Simulation summary

| compound | case | functional | remark | result |
|---|---|---|---|---|
| bare cubic TaN(100), distorted | surface N atom (bonded to 5 Ta, and to W of the adsorbate; 0.5 Å below the adsorbate-free surface's top heavy atom) beside intact adsorbed WF6, coverage 0.65 per nm² | RPBE ΔSCF on r²SCAN+rVV10 geometries | its lab check passed, but had no case like this; the thin slab distorts; the surface is metastable, as it has a lower form; a lower magnetic state wasn't used; the slab is probably too thin, so it may be 0.4 eV off; a bond of the surface opens | N 1s BE (vs. E_F, one-point calibration to experiment) 397.59 eV; N 1s relative binding energy (substrate line set to zero) -0.86 eV |
| bare zinc-blende ZnS(110) | N atom (bonded to 2 C, and to Zn of the surface) of intact adsorbed pyridine, coverage 0.82 per nm² | PBEsol ΔSCF on r²SCAN+rVV10 geometries | its lab check passed, but had no case like this; less sure, as electrons probably drifted into a level that the hole pulls down | N 1s BE (vs. E_vac of the adsorbate-free surface, one-point calibration to experiment) 405.24 eV |
| clean (111)-oriented Cu2O surface | N atom (in C8H21N2Si; bonded to H, C and Si; donating an H bond to O) of reacted SiH2(NHtBu)2 (split into C8H21N2Si (on Cu and O) and OH (with O from the slab, with no bond to the surface)), θ = 0.81 nm⁻² | HSE06 ΔSCF on r²SCAN+rVV10 geometries | its lab check passed, but had no case like this; another termination may be more stable; the surface is metastable, as it has a lower form; includes a rearrangement of the slab; other products may be lower | N 1s BE (vs. E_vac of the adsorbate-free surface, one-point calibration to experiment) 403.65 eV |
| pristine monoclinic HfO2(001) | N atom (in C10H30N5Ta; bonded to 2 C and Ta, and to Hf of the surface; N-C 1.48 Å, N-Ta 2.70 Å, N-surface Hf 2.25 Å) of reacted Ta(NMe2)5 (split into C8H24N4Ta (on Hf and O) and C2H6N (on Hf)), θ = 0.95 nm⁻² | r²SCAN ΔSCF on r²SCAN+rVV10 geometries | its lab check passed, but had no case like this; the surface is metastable, as it has a lower form; includes a rearrangement of the slab; other products may be lower | N 1s BE (vs. E_vac of the adsorbate-free surface, one-point calibration to experiment) 402.89 eV |
| (101) face of alpha-cristobalite SiO2 carrying 4.9 hydroxyls per square nanometre as single silanols | N atom (in C4H12NO3Si; bonded to 2 C and Si; accepting an H bond from O) of the adsorbed product of the step O-SiMe2(NMe2)* + O3 → O-SiMe(NMe2)(OOOMe)* (earlier: SiMe2(NMe2)2 binds at O-H and loses NMe2 as HNMe2), θ = 0.61 nm⁻² | PBEsol ΔSCF on r²SCAN+rVV10 geometries | its lab check passed, but had no case like this; the product may have lower forms | N 1s BE (vs. E_vac of the adsorbate-free surface, one-point calibration to experiment) 404.65 eV |
| hydroxylated (0001) surface of wurtzite ZnO with 5.6 bridging OH groups per nm² | N atom (in C6H15InN; bonded to 3 C; accepting an H bond from O) of the adsorbed product of the step O-H* + InMe2(dmp) → O-InMe(dmp)* + CH4 (dmp = 3-dimethylaminopropyl), θ = 0.92 nm⁻² | HSE06 ΔSCF on r²SCAN+rVV10 geometries | its lab check passed, but had no case like this; the slab has an unscreened polarization field; the slab's own field lowers the top's lines by roughly 0.2 eV against the substrate's; the product may have lower forms | N 1s BE (vs. E_vac of the adsorbate-free surface, one-point calibration to experiment) 403.18 eV |
| pristine tungsten (110) substrate | N atom (bonded to 2 C and Zr) of intact adsorbed Zr(NMe2)4, θ = 0.88 nm⁻² | RPBE ΔSCF on r²SCAN+rVV10 geometries | its lab check passed, but had no case like this; at best metastable, as a reacted form is lower; the hole is probably overscreened in this small cell; a charge-transfer final state, so the main line may lie higher | N 1s BE (vs. E_F, one-point calibration to experiment) 398.11 eV |
| (0001) surface of β-Si3N4 with NH2 and NH coverages of 6.0 and 6.0 nm⁻² | surface N atom (bonded to Si, and to W of the adsorbate; accepting an H bond from N; level with the adsorbate-free surface's top heavy atom) beside the adsorbed product of the step N-WCl4* + N2H4 → N-WCl3(NHNH2)* + HCl (earlier: WCl5 binds at N-H and loses Cl as HCl), θ = 0.67 nm⁻² | HSE06 ΔSCF on r²SCAN+rVV10 geometries | its lab check passed, but had no case like this; the product may have lower forms | N 1s BE (vs. E_vac of the adsorbate-free surface, one-point calibration to experiment) 400.54 eV; N 1s relative binding energy (substrate line set to zero) 0.11 eV |